Calculated properties

Ca1 O4 W1 in C2/c, no. 15, manganese on the tungsten site, substitution level 1/4; r2SCAN; net spin moment of the cell 1 μB; largest spin moment on one atom 0.827 μB
ordered CaMg1.5Zn0.5 in R-3m, no. 166, gold on the zinc site, substitution level 1/4; PBEsol; substitution energy -1.14 eV
PtAgBi2 in P-3m1, (10-10) surface, 7.7 Å film; BLYP; work function 3.92 eV
La2Ru5Si4 in Fmmm, neutral H interstitial, 33-atom cell; SG4 (remark: doubtful: the average over energy may be far from the value at the Fermi level itself, and can even change the other way); density of states within about 0.4 eV of the Fermi level 0.332 states/eV per atom